| formula | system | method | remark | result |
|---|---|---|---|---|
| initially bare TiN(100), after adding 8.4 Cl per nm² | one impact of a neutral 25 eV Ar atom, 0° incidence, targeted 0.1 Å from the highest atom, which is Cl, passing 0.10 Å from Cl 2.2 Å over the top and 0.10 Å from Ti level with the top, 0 K slab, z positive into the surface from the host's highest atom | r2SCAN molecular dynamics | one trajectory, not a mean | depth of the projectile (at 1.2 fs) -5.87 Å; depth of the projectile (at 7.1 fs) -5.22 Å; depth of the projectile (at 13.1 fs) -4.57 Å; depth of the projectile (at 19.4 fs) -3.93 Å; depth of the projectile (at 26.1 fs) -3.46 Å; depth of the projectile (at 35.5 fs) -3.29 Å |
| isolated W adatom at the A-type step (square microfacet) of Ag(111) | - | transition-state theory on PBEsol with r2SCAN+rVV10's prefactor | the same calculation in r2SCAN+rVV10 missed its lab check on barriers; the adatom is metastable, as it's lower once it enters or rearranges the surface | rate per path of descending the step by a hop (25 °C) 9.7 s⁻¹; rate per path of descending the step by a hop (100 °C) 1700 s⁻¹; rate per path of descending the step by a hop (250 °C) 590000 s⁻¹; rate per path of descending the step by a hop (400 °C) 1.5e+07 s⁻¹ |
| elementary step CHOH* + * → CH* + OH* on Rh(100) | - | harmonic transition-state theory on optB88-vdW//rev-vdW-DF2 | the same calculation in rev-vdW-DF2 missed its lab check on barriers | log10 of the forward rate constant in s⁻¹ (200 °C) 8.5; log10 of the forward rate constant in s⁻¹ (300 °C) 9.2; log10 of the forward rate constant in s⁻¹ (400 °C) 9.7; log10 of the backward rate constant in s⁻¹ (300 °C, per site at unit coverages) 1.1 |
| β-Si3N4(0001) with 6.0 NH2 and 6.0 NH per nm² | band of the N-H stretch of NH bonded to two Si (one mode per cell) at the reacting site before the step N-HfCl(NH2)2* + NH3 → N-Hf(NH2)3* + HCl (earlier: HfCl4 binds at N-H and loses Cl as HCl, then NH3 replaces the grafted group's Cl with NH2, releasing HCl (twice)), 1.5 nm² cell | rev-vdW-DF2 | not checked against measurements | infrared intensity (per cell, field normal to the surface) 20 km/mol |
| In-Sb bond oxidation in an aqueous medium with Br2 as the oxidizing agent (InSb represented by an InCl2(H2O)-SbH2 cluster) | microsolvated by 3 additional H2O, c(etchant) = 1 mol/L, oxidation in multiple steps | ωB97M-V/C-PCM//B3LYP-D4 | this method missed its lab check; includes the metal's uptake of water; the metal may hold too few waters | Gibbs energy of the reactant complex relative to the separated reactants (25 °C) 11.7 kJ/mol; Gibbs energy of the intermediate relative to the separated reactants (with the bond whole and no new group other than water on the metal after the oxidant has split, 25 °C) -173.3 kJ/mol; Gibbs energy of the product complex relative to the separated reactants (25 °C) -236.8 kJ/mol |
| reactant complex (RC) for the ligand-exchange reaction ScBr3 + SiF4 → ScBr2F + SiBrF3 in the gas phase | S = 0 | ωB97M-V//ωB97X-D3(BJ) | not checked against measurements | enthalpy at 298 K relative to the separated reactants -51.7 kJ/mol |
| hydroxylated wurtzite ZnO(10-10), with 3.0 terminal OH, 3.0 bridging OH and 3.0 H2O per nm² | O atom (in C2H3O2; bonded to C; accepting 2 H bonds from O) of reacted acetic acid (split into C2H3O2 (on Zn) and H (on O)), coverage 0.75 per nm² | r2SCAN on r2SCAN+rVV10 geometries | other products may be lower | Bader charge of O (ground state) -1.27 e; Bader charge of O (with the core hole, counting its charge) -0.73 e; adsorbate's gain of Bader electrons with the core hole (which overstates the charge transfer) 0.20 |
| rutile (TiO2) | nickel substitutional on titanium, M_tot = 1 μ_B at q = -1, M_tot = 2 μ_B at q = -2 | HISS | depends on the cell's size; such values missed their lab check | vertical emission energy if radiative (electron capture at charge -1) 1.71 eV |
| the aqueous equilibrium [Sr(C6H4O2)(H2O)6] ⇌ [Sr(C6H4O2)(OH)(H2O)5]⁻ + H⁺ | ligand, in any protonation state: catecholate | PBE0-D3(BJ)/SMD//B3LYP-D4 with 12 explicit outer waters | the same calculation in ωB97M-V/SMD missed its lab check; the method's mean absolute error on like measurements is 2.2 log units; a species often fell apart among outer waters | pKa at 25 °C 13.2 |
| AlF3 | primary Al recoil, α-AlF3 structure, struck atom bonded to 6 F, 176-atom cell, T = 0 K, recoil along [0.3 0.7 -1 0.59] (four-index hexagonal axes), 9° off the nearest bond vector, passing 0.3 Å from the F atom 1.8 Å ahead | r2SCAN molecular dynamics | - | greatest kinetic energy of any other atom (after a recoil of 11.9 eV) 6.3 eV; greatest kinetic energy of any other atom (after a recoil of 17.2 eV) 9.8 eV; greatest kinetic energy of any other atom (after a recoil of 20.6 eV) 11.9 eV; greatest kinetic energy of any other atom (after a recoil of 24.8 eV) 14.9 eV; greatest kinetic energy of any other atom (after a recoil of 29.7 eV) 18.1 eV; greatest kinetic energy of any other atom (after a recoil of 35.7 eV) 22.4 eV |
| Si2N2O | primary N recoil, sinoite-type, a > b > c, coordinated by 3 Si, 200-atom cell, T = 0 K, initial velocity along [-0.17 1 -0.64], 54° from a bond vector toward a neighbor, aimed to miss the Si atom 1.0 Å ahead by 1.4 Å, one run at a recoil energy of 17.2 eV | r2SCAN molecular dynamics | - | kinetic energy of the struck atom (at 27.66 fs) 1.59 eV; kinetic energy of the struck atom (at 39.22 fs) 0.76 eV; kinetic energy of the struck atom (at 58.4 fs) 0.25 eV; kinetic energy of the struck atom (at 86.47 fs) 0.40 eV; kinetic energy of the struck atom (at 132.08 fs) 0.03 eV; kinetic energy of the struck atom (at 195.24 fs) 0.14 eV |
| fluorinated m-HfO2(001) with 7.6 bridging F/nm² | surface F atom (bonded to Hf; 0.9 Å above the adsorbate-free surface's top heavy atom) beside reacted F2 (split into 2 × F (on Hf)), adsorbed at a surface density of 0.95 × 10¹⁴ per cm² | r2SCAN ΔSCF on r2SCAN+rVV10 geometries | its lab check passed, but had no case like this; one of several forms of this termination; the surface is metastable, as it has a lower form; other products may be lower | core-level F 1s binding energy (from the vacuum level of the adsorbate-free surface, calibrated to one measured line) 690.39 eV |
| hexagonal La2O3 | fluorine–hafnium defect pair (F_{O}–Hf_{La}), charge -1, spin 1/2, on the O site with 6 La at a mean 2.73 Å, about C1 symmetry, nucleus: Hf with 5 O at 2.04 to 2.13 Å, part of the defect, 4.2 Å from the atom with the most spin | DD-PBE0 on HSE06 geometries | the cell is far too small for this state | net spin on the atom (in its Voronoi cell) 0.000 electrons |
| rutile GeO2 | chromium substitutional on germanium, charge -1, spin 3/2, about D2h symmetry | DD-PBE0 on HSE06 geometries | - | net spin on all the Cr atoms 2.81 electrons; net spin on all the Ge atoms 0.03 electrons; net spin on all the O atoms 0.16 electrons |
| SiO2(101) (α-cristobalite, 4.9 single silanols/nm²) | band of the antisymmetric C-H stretch of CH3 bonded to C (4 modes per cell) at the reacting site after the step O-H* + SiMe3(NEt2) → O-SiMe2(NEt2)* + CH4, 1.6 nm² supercell | rev-vdW-DF2 | such values missed their lab check in r2SCAN+rVV10; the product may have lower forms | harmonic wavenumber (intensity-weighted mean) 3015 cm-1 |
| aqueous-phase Si–N bond cleavage by H2O, aided by NH3, in the SiO_xN_y model cluster Si(OSiH3)2(NH2)-NHSiH3 | associative attack at 1 molar etchant, with 3 more water molecules included explicitly | PBE0-D3(BJ)/SMD//B3LYP-D4 | this method missed its lab check | Gibbs energy of the reactant complex relative to the separated reactants (25 °C) 21.4 kJ/mol; Gibbs energy of the first transition state relative to the separated reactants (Si-O forms and H transfer, 25 °C) 44.3 kJ/mol; Gibbs energy of the first intermediate relative to the separated reactants (adduct, 25 °C) 40.1 kJ/mol; Gibbs energy of the second transition state relative to the separated reactants (H transfer, 25 °C) 42.1 kJ/mol; Gibbs energy of the second intermediate relative to the separated reactants (adduct, 25 °C) 0.0 kJ/mol; Gibbs energy of the third intermediate relative to the separated reactants (adduct, 25 °C) 14.7 kJ/mol |